DFT results

When the reaction OH* + EtOH → OEt* + H2O (EtOH = ethanol) on hydroxylated monoclinic ZrO2(-111), with 4.5 bridging OH per nm² (1.33 nm² cell) is calculated with r²SCAN+rVV10, the bond distance of the new Zr-O bond in the final state is 2.00 angstrom.